First-principles data

| compound | system | functional | remark | mean S-Sn ICOHP (added S bonded to 2 Sn) [eV] | mean S-Sn bond order ICOBI (added S bonded to 2 Sn) |
|---|---|---|---|---|---|
| initially bare rutile SnO2(110), after replacing 2.3 O per nm² by S | A = 1.29 nm² per surface cell | r2SCAN+rVV10 | from a provisional projection; sensitive to the slab's thickness | -5.48 | 0.81 |